First-principles data

* methylated amorphous SiO2 (a model of SiOCH), with 2.8 Si-CH3 and 1.4 OH per nm², reaction O-H* + Hf(NMe2)4 → O-Hf(NMe2)3* + HNMe2 (Hf(NMe2)4 = tetrakis(dimethylamido)hafnium) at a full inhibitor layer of acetic acid (bound by AcOH + OH* → C2H3O2* + H2O; 0.7 per nm²), 1.45 nm² cell, gas at 10 Pa: transition-state theory on optB88-vdW//r2SCAN+rVV10 (remark: not checked against measurements; from a constrained structure, not a true saddle; one patch of a glass that a learned potential made; the slab may have a lower form; the top may be a constrained point on the way into the layer; with estimated vibrations) Arrhenius activation energy E_a with the adsorbed state as initial state, T = 250 °C 0.55 eV, log10 of the surface reaction rate constant relative to the adsorbed state, k in s⁻¹, T = 250 °C 4.6, log10 of the reverse rate constant in s⁻¹ at 250 °C 0.3, log10 of the reaction probability at 250 °C -5.1